Calculated properties

SiAs (silicon monoarsenide), neutral V_Si (site 2 of 3) in a sheet, 36-atom host supercell, As-rich regime / mBEEF (remark: doubtful: it includes the strain energy of another functional's geometry) / E_form: 2.17 eV
Pd2YMg (P4/mmm, #123), (110)-oriented surface, film thickness 4.8 Å / LDA (remark: doubtful: it includes the strain energy of another functional's geometry) / specific surface energy: 1.29 J m⁻²
FePt5 (P-62m) / r2SCAN+rVV10 / electronic density of states near the Fermi level (within about 0.4 eV): 0.853 states/eV per atom / electron spin polarization in an energy window around E_F: -19.05 % / max. atomic spin moment m_s: 3.545 μB
HgZn2MgSTe3 (Amm2, #38) / HSE06 / E_form: -0.63 eV per atom